Formula; Symmetry; Case; Functional; Average screening contribution to the Na 1s shift [eV]
BiSnNa2; Pbcm, #57; element: Na; r2SCAN; 0.49